Simulation summary

polar orthorhombic ZrO2 (space group 29) with cation-site Tm at 6.25% and compensating O vacancies on 1.56% of the O sublattice, stress-free, one quasi-random Zr30Tm2O63 cell, uniform polarization reversal with oxygen crossing the cation planes, through Pbcm by GGA-PBEsol (remark: the same calculation in r2SCAN+rVV10 missed its lab check; real films switch at far lower fields) → intrinsic coercive field for forward switching, from the steepest slope of the energy path 15.8 MV/cm, backward intrinsic coercive field (maximum-slope estimate from the switching path) 14.7 MV/cm
polar orthorhombic Hf0.5Zr0.5O2 (space group 29) with cation-site Sr at 3.12% and compensating O vacancies on 1.56% of the O sublattice, (111) film at 0% biaxial strain, one quasi-random Zr16Hf15SrO63 cell, uniform polarization reversal through the tetragonal structure by r²SCAN (remark: the same calculation in r2SCAN+rVV10 missed its lab check; real films switch at far lower fields) → intrinsic coercive field for forward switching, from the steepest slope of the energy path 11.3 MV/cm, backward intrinsic coercive field (maximum-slope estimate from the switching path) 9.4 MV/cm
La- and Ta-codoped o-Hf0.5Zr0.5O2 (Pca2₁), La at 6.25% and Ta at 6.25% of the cation sublattice, (001) film at 0% biaxial strain, one quasi-random Hf14Zr14La2Ta2O64 cell, uniform polarization reversal through the tetragonal structure by DFT-LDA (remark: the same calculation in r2SCAN+rVV10 missed its lab check; probably an upper bound; real films switch at far lower fields) → intrinsic coercive field for forward switching, from the steepest slope of the energy path 10.3 MV/cm, backward intrinsic coercive field (maximum-slope estimate from the switching path) 10.3 MV/cm
polar orthorhombic HfO2 (space group 29) with cation-site Pr at 6.25% and compensating O vacancies on 1.56% of the O sublattice, stress-free, one quasi-random Hf30Pr2O63 cell, uniform polarization reversal with oxygen crossing the cation planes, through Pbcm by r²SCAN+rVV10 (remark: this method missed its lab check; real films switch at far lower fields) → intrinsic coercive field for forward switching, from the steepest slope of the energy path 18.2 MV/cm, backward intrinsic coercive field (maximum-slope estimate from the switching path) 17.6 MV/cm
polar orthorhombic Hf0.5Zr0.5O2 (space group 29) with cation-site Ba at 3.12% and compensating O vacancies on 1.56% of the O sublattice, (111) film at +1% biaxial strain, one quasi-random Zr16Hf15BaO63 cell, uniform polarization reversal with oxygen crossing the cation planes, through Pbcm by DFT-LDA (remark: the same calculation in r2SCAN+rVV10 missed its lab check; real films switch at far lower fields) → intrinsic coercive field for forward switching, from the steepest slope of the energy path 18.3 MV/cm, backward intrinsic coercive field (maximum-slope estimate from the switching path) 17.0 MV/cm
polar orthorhombic (Pca21) HfO2 with Al on 12.5% of the cation sites and Mo on 6.25% of the cation sites, stress-free, one quasi-random Hf26Al4Mo2O64 cell, uniform polarization reversal through the tetragonal structure by r²SCAN+rVV10 (remark: this method missed its lab check; the path passes a structure below both polar states; the tetragonal structure is distorted; real films switch at far lower fields) → intrinsic coercive field for forward switching, from the steepest slope of the energy path 11.6 MV/cm, backward intrinsic coercive field (maximum-slope estimate from the switching path) 16.7 MV/cm
Mg- and Mo-codoped o-ZrO2 (Pca2₁), Mg at 3.12% and Mo at 3.12% of the cation sublattice, stress-free, one quasi-random Zr30MgMoO64 cell, uniform polarization reversal with the polar and spacer layers swapping roles by r²SCAN (remark: the same calculation in r2SCAN+rVV10 missed its lab check; another path to the same state is lower; real films switch at far lower fields) → intrinsic coercive field for forward switching, from the steepest slope of the energy path 9.4 MV/cm, backward intrinsic coercive field (maximum-slope estimate from the switching path) 10.0 MV/cm
polar orthorhombic HfO2 (space group 29) with cation-site Tb at 12.5% and compensating O vacancies on 3.12% of the O sublattice, stress-free, one quasi-random Hf28Tb4O62 cell, uniform polarization reversal with oxygen crossing the cation planes, through Pbcm by GGA-PBEsol (remark: the same calculation in r2SCAN+rVV10 missed its lab check; real films switch at far lower fields) → intrinsic coercive field for forward switching, from the steepest slope of the energy path 22.5 MV/cm, backward intrinsic coercive field (maximum-slope estimate from the switching path) 29.2 MV/cm
polar orthorhombic Hf0.5Zr0.5O2 (space group 29) with cation-site Lu at 6.25% and compensating O vacancies on 1.56% of the O sublattice, (001) film at -2% biaxial strain, one quasi-random Hf15Zr15Lu2O63 cell, uniform polarization reversal through the tetragonal structure by r²SCAN+rVV10 (remark: this method missed its lab check; real films switch at far lower fields) → intrinsic coercive field for forward switching, from the steepest slope of the energy path 10.8 MV/cm, backward intrinsic coercive field (maximum-slope estimate from the switching path) 9.1 MV/cm
HfO2 in the polar orthorhombic (Pca2₁) phase with anion-site N (3.12%) and compensating vacancies on 1.56% of the O sites, (001) film at -2% biaxial strain, Hf32O61N2 cell, uniform polarization reversal with oxygen crossing the cation planes, through Pbcm by r²SCAN+rVV10 (remark: this method missed its lab check; real films switch at far lower fields) → intrinsic coercive field for forward switching, from the steepest slope of the energy path 22.0 MV/cm, backward intrinsic coercive field (maximum-slope estimate from the switching path) 20.7 MV/cm
polar orthorhombic (Pca21) HfO2 with Gd on 12.5% of the cation sites and compensating vacancies on 3.12% of the O sites, (001) film at -2% biaxial strain, one quasi-random Hf28Gd4O62 cell, uniform polarization reversal through the tetragonal structure by GGA-PBEsol (remark: the same calculation in r2SCAN+rVV10 missed its lab check; real films switch at far lower fields) → intrinsic coercive field for forward switching, from the steepest slope of the energy path 8.3 MV/cm, backward intrinsic coercive field (maximum-slope estimate from the switching path) 2.9 MV/cm
polar Pca2₁ phase of HfO2 with 12.5 cat.% Ti, (111) film at 0% biaxial strain, one quasi-random Hf28Ti4O64 cell, uniform polarization reversal with oxygen crossing the cation planes, through Pbcm by r²SCAN+rVV10 (remark: this method missed its lab check; real films switch at far lower fields) → intrinsic coercive field for forward switching, from the steepest slope of the energy path 15.4 MV/cm, backward intrinsic coercive field (maximum-slope estimate from the switching path) 15.8 MV/cm
wurtzite AlN with Mg on 16.7% of the cation sites and Ti on 16.7% of the cation sites, (0001) film at -3% biaxial strain, one quasi-random Al32Mg8Ti8N48 cell, uniform polarization reversal through the layered hexagonal structure by GGA-PBEsol (remark: the same calculation in r2SCAN+rVV10 missed its lab check; real films switch at far lower fields) → intrinsic coercive field for forward switching, from the steepest slope of the energy path 38.1 MV/cm, backward intrinsic coercive field (maximum-slope estimate from the switching path) 36.8 MV/cm
polar orthorhombic (Pca21) HfO2 with Sn on 6.25% of the cation sites, (001) film at -2% biaxial strain, one quasi-random Hf30Sn2O64 cell, uniform polarization reversal with the polar and spacer layers swapping roles by r²SCAN+rVV10 (remark: this method missed its lab check; real films switch at far lower fields) → intrinsic coercive field for forward switching, from the steepest slope of the energy path 20.4 MV/cm, backward intrinsic coercive field (maximum-slope estimate from the switching path) 20.5 MV/cm
polar orthorhombic HfO2 (space group 29) with cation-site Er at 6.25% and compensating O vacancies on 1.56% of the O sublattice, (001) film at 0% biaxial strain, one quasi-random Hf30Er2O63 cell, uniform polarization reversal with oxygen crossing the cation planes, through Pbcm by r²SCAN (remark: the same calculation in r2SCAN+rVV10 missed its lab check; real films switch at far lower fields) → intrinsic coercive field for forward switching, from the steepest slope of the energy path 19.7 MV/cm, backward intrinsic coercive field (maximum-slope estimate from the switching path) 19.4 MV/cm
wurtzite ZnO doped with 25% Cd on the cation sites, (0001) film at +1% biaxial strain, one quasi-random Zn36Cd12O48 cell, uniform polarization reversal through the layered hexagonal structure by DFT-LDA (remark: the same calculation in r2SCAN+rVV10 missed its lab check; real films switch at far lower fields) → intrinsic coercive field for forward switching, from the steepest slope of the energy path 23.4 MV/cm, backward intrinsic coercive field (maximum-slope estimate from the switching path) 23.6 MV/cm
polar Pca2₁ orthorhombic ZrO2, (101) film at +1% biaxial strain, uniform polarization reversal with oxygen crossing the cation planes, through Pbcm by r²SCAN+rVV10 (remark: this method missed its lab check; real films switch at far lower fields) → intrinsic coercive field for forward switching, from the steepest slope of the energy path 15.0 MV/cm, backward intrinsic coercive field (maximum-slope estimate from the switching path) 15.0 MV/cm
polar orthorhombic Hf0.25Zr0.75O2 (space group 29) with cation-site Mg at 3.12% and compensating O vacancies on 1.56% of the O sublattice, stress-free, one quasi-random Zr24Hf7MgO63 cell, uniform polarization reversal with oxygen crossing the cation planes, through Pbcm by r²SCAN+rVV10 (remark: this method missed its lab check; real films switch at far lower fields) → intrinsic coercive field for forward switching, from the steepest slope of the energy path 14.3 MV/cm, backward intrinsic coercive field (maximum-slope estimate from the switching path) 14.4 MV/cm
polar o-ZrO2 co-doped with cation-site Sc (6.25%) and anion-site Cl (3.12%), stress-free, one quasi-random Zr30Sc2O62Cl2 cell, uniform polarization reversal with oxygen crossing the cation planes, through Pbcm by DFT-LDA (remark: the same calculation in r2SCAN+rVV10 missed its lab check; real films switch at far lower fields) → intrinsic coercive field for forward switching, from the steepest slope of the energy path 12.9 MV/cm, backward intrinsic coercive field (maximum-slope estimate from the switching path) 12.4 MV/cm
polar orthorhombic HfO2 (space group 29) with cation-site Lu at 6.25% and compensating O vacancies on 1.56% of the O sublattice, (111) film at -2% biaxial strain, one quasi-random Hf30Lu2O63 cell, uniform polarization reversal with the polar and spacer layers swapping roles by r²SCAN (remark: the same calculation in r2SCAN+rVV10 missed its lab check; real films switch at far lower fields) → intrinsic coercive field for forward switching, from the steepest slope of the energy path 12.5 MV/cm, backward intrinsic coercive field (maximum-slope estimate from the switching path) 11.1 MV/cm
polar orthorhombic HfO2 (space group 29) with cation-site In at 6.25% and compensating O vacancies on 1.56% of the O sublattice, (111) film at -2% biaxial strain, one quasi-random Hf30In2O63 cell, uniform polarization reversal through the tetragonal structure by r²SCAN (remark: the same calculation in r2SCAN+rVV10 missed its lab check; the tetragonal structure is distorted; real films switch at far lower fields) → intrinsic coercive field for forward switching, from the steepest slope of the energy path 12.6 MV/cm, backward intrinsic coercive field (maximum-slope estimate from the switching path) 9.7 MV/cm
wurtzite AlN with P on 8.33% of the anion sites, stress-free, Al48P4N44 cell, uniform polarization reversal through the layered hexagonal structure by DFT-LDA (remark: the same calculation in r2SCAN+rVV10 missed its lab check; real films switch at far lower fields) → intrinsic coercive field for forward switching, from the steepest slope of the energy path 37.7 MV/cm, backward intrinsic coercive field (maximum-slope estimate from the switching path) 37.7 MV/cm
wurtzite GaN with Zn on 16.7% of the cation sites and Si on 16.7% of the cation sites, (0001) film at -2% biaxial strain, one quasi-random Ga32Zn8Si8N48 cell, uniform polarization reversal through the layered hexagonal structure by r²SCAN (remark: the same calculation in r2SCAN+rVV10 missed its lab check; real films switch at far lower fields) → intrinsic coercive field for forward switching, from the steepest slope of the energy path 54.1 MV/cm, backward intrinsic coercive field (maximum-slope estimate from the switching path) 53.4 MV/cm
wurtzite Al0.75Sc0.25N with O on 6.25% of the anion sites and compensating vacancies on 2.08% of the cation sites, (0001) film at +3% biaxial strain, one quasi-random Al35Sc12N45O3 cell, uniform polarization reversal through the layered hexagonal structure by DFT-LDA (remark: the same calculation in r2SCAN+rVV10 missed its lab check; real films switch at far lower fields) → intrinsic coercive field for forward switching, from the steepest slope of the energy path 10.3 MV/cm, backward intrinsic coercive field (maximum-slope estimate from the switching path) 9.0 MV/cm
wz-AlN:Ca,Zr with 8.33% Ca and 8.33% Zr as percentages of all cation sites, (0001) film at +3% biaxial strain, one quasi-random Al40Ca4Zr4N48 cell, uniform polarization reversal through the layered hexagonal structure by DFT-LDA (remark: the same calculation in r2SCAN+rVV10 missed its lab check; real films switch at far lower fields) → intrinsic coercive field for forward switching, from the steepest slope of the energy path 15.8 MV/cm, backward intrinsic coercive field (maximum-slope estimate from the switching path) 15.5 MV/cm
Y-doped ferroelectric HfO2 (Pca21, 6.25% cation substitution, 1.56% of O sites vacant for charge compensation) with dopants filling adjacent (001) cation planes one after another, stress-free, Hf30Y2O63 cell, uniform polarization reversal through the tetragonal structure by GGA-PBEsol (remark: the same calculation in r2SCAN+rVV10 missed its lab check; real films switch at far lower fields) → intrinsic coercive field for forward switching, from the steepest slope of the energy path 14.8 MV/cm, backward intrinsic coercive field (maximum-slope estimate from the switching path) 13.3 MV/cm
yttrium- and gadolinium-doped Pca2_1 HfO2 with the two dopants on 6.25% and 6.25% of the cation sites respectively and 3.12% of the O sites vacant for charge compensation, stress-free, one quasi-random Hf28Y2Gd2O62 cell, uniform polarization reversal through the tetragonal structure by GGA-PBEsol (remark: the same calculation in r2SCAN+rVV10 missed its lab check; real films switch at far lower fields) → intrinsic coercive field for forward switching, from the steepest slope of the energy path 8.8 MV/cm, backward intrinsic coercive field (maximum-slope estimate from the switching path) 2.7 MV/cm
polar orthorhombic Hf0.5Zr0.5O2 (space group 29) with cation-site Gd at 12.5% and compensating O vacancies on 3.12% of the O sublattice, (001) film at +2% biaxial strain, one quasi-random Hf14Zr14Gd4O62 cell, uniform polarization reversal with the polar and spacer layers swapping roles by r²SCAN+rVV10 (remark: this method missed its lab check; real films switch at far lower fields) → intrinsic coercive field for forward switching, from the steepest slope of the energy path 8.8 MV/cm, backward intrinsic coercive field (maximum-slope estimate from the switching path) 1.9 MV/cm
polar orthorhombic (Pca21) ZrO2 with Ga on 6.25% of the cation sites and compensating vacancies on 1.56% of the O sites, (001) film at -3% biaxial strain, one quasi-random Zr30Ga2O63 cell, uniform polarization reversal with the polar and spacer layers swapping roles by GGA-PBEsol (remark: the same calculation in r2SCAN+rVV10 missed its lab check; real films switch at far lower fields) → intrinsic coercive field for forward switching, from the steepest slope of the energy path 9.9 MV/cm, backward intrinsic coercive field (maximum-slope estimate from the switching path) 6.0 MV/cm
wurtzite AlN with In on 4.17% of the cation sites and Y on 4.17% of the cation sites, stress-free, one quasi-random Al44In2Y2N48 cell, uniform polarization reversal through the layered hexagonal structure by r²SCAN+rVV10 (remark: this method missed its lab check; real films switch at far lower fields) → intrinsic coercive field for forward switching, from the steepest slope of the energy path 31.3 MV/cm, backward intrinsic coercive field (maximum-slope estimate from the switching path) 30.3 MV/cm
polar orthorhombic (Pca21) ZrO2 with Ca on 3.12% of the cation sites and Nb on 6.25% of the cation sites, stress-free, one quasi-random Zr29Nb2CaO64 cell, uniform polarization reversal with oxygen crossing the cation planes, through Pbcm by GGA-PBEsol (remark: the same calculation in r2SCAN+rVV10 missed its lab check; real films switch at far lower fields) → intrinsic coercive field for forward switching, from the steepest slope of the energy path 14.7 MV/cm, backward intrinsic coercive field (maximum-slope estimate from the switching path) 15.1 MV/cm